{"compound": "h-BN-like Al₀.₇₅Sc₀.₂₅N with 6.25% Zr and 2.08% compensating vacancies on the cation sublattice, constrained to be planar", "system": "pinned to the wurtzite polymorph's (0001) surface mesh, biaxial in-plane strain of -3%, cation disorder from a single Al₃₂Sc₁₂Zr₃N₄₈ SQS", "method": "HSE06 on r²SCAN+rVV10 geometries", "remark": "not checked against measurements", "energy difference from the wurtzite film, E − E_film(wurtzite) [meV per formula unit]": 383.5}